Calculated properties

1. NiIrMo2 (space group Pmmm): r2SCAN meta-GGA DOS within ~0.4 eV of E_F 0.726 states/eV per atom
2. In2AuPd5 (space group I4/mmm): HSE06 hybrid DFT theoretical E_g 0.00 eV
3. Al4Cu3Ru (space group P4/mmm): r2SCAN meta-GGA volume per atom 13.0 A^3/atom
4. ordered Sc0.75Al0.25N (space group C2/m), under biaxial strain of +0.75% in the (001) plane: HSE06 hybrid DFT theoretical lowest direct bandgap 2.338 eV